Calculated properties

Compound; Space group; System; Functional; Remark; Result; expt.
ReO3-type MoO₃; Pm-3m; -; PBE; -; lowest optical phonon at the zone centre (negative if imaginary) -400.4 cm⁻¹; -
W₄SeS₇; R3m; -0.5% (0001) biaxial strain; HSE06@PBE; -; computed band gap 1.39 eV; -
14H-SiC; -; -1.5% (10-10) biaxial strain; revPBE; -; computed smallest direct gap 2.843 eV; unstrained SiC (cubic, F-43m): smallest direct gap = 6.0 eV (300 K)
TaCr₃Si₄; R3; -; PBEsol; -; "lattice constant a 6.566 Å; lattice constant c 8.240 Å; density 7.274 g/cm³; mean distance to the nearest neighbour 2.343 Å; shortest distance from Si to its first shell of neighbours 2.299 Å; longest distance from Si to its first shell of neighbours 3.054 Å"; -
palmierite-type Ba₃Nb₂O₈; -; -; PBEsol; -; computed band gap 4.54 eV; -
ZrReS₄; P-6m2; -; PBE+D3(BJ); -; "density 5.830 g/cm³; mean distance to the nearest neighbour 2.473 Å; lattice constant a 3.373 Å; lattice constant c 11.73 Å; mean distance from the Re site to its 6 nearest neighbours 2.415 Å"; -
HfZrV₂Si₄; Pm; -; PBEsol; -; volume 14.9 Å³/atom; -
Sn₃GeSi₃; Cm; -; LDA+SOC; doubtful: it includes the strain energy of another functional's geometry; formation energy 0.11 eV/atom; -
CsBa₂PCl₂; P-6m2; -; RPBE; -; electron effective mass 0.58 m_e; -
Pb₂ZrNbO₆; P4mm; -; MACE-MPA-0 (machine-learned potential); -; elastic constant C44 8.36 GPa; -
Na₅LiF₆; C2/m; -; PBE; -; volume 12.2 Å³/atom; -
GaAl₆N₇; R3m; +1.5% (0001) biaxial strain; PBEsol; -; "lattice constant a 3.154 Å; lattice constant c 52.98 Å; density 3.597 g/cm³; mean distance to the nearest neighbour 1.903 Å; shortest distance from Ga to its first shell of neighbours 1.941 Å; longest distance from Ga to its first shell of neighbours 1.959 Å"; -
AuAlI₄; R-3m; under an applied pressure of 1 GPa; PBE+D3(BJ); -; density of states within about 0.2 eV of the Fermi level 0.805 states/eV per atom; -
PbCdO₂; Cm; using the SnCdO₂ cell parameters; HSE06@PBE; -; computed smallest direct gap 2.439 eV; -
4H-Ge; -; applied [1-100]–[11-20] shear of +5.4%; PET-MAD-S 1.6 (machine-learned potential); without LO-TO splitting; highest zone-center phonon 290 cm-1; unstrained Ge (diamond, Fd-3m): highest zone-centre phonon = 300.7 cm⁻¹ (single crystal, 298 K, Raman scattering)
Cd₅ZnSSe₅; Cm; under uniaxial strain of +1.2% in the [010] direction; HSE06@PBE; -; computed smallest direct gap 1.463 eV; -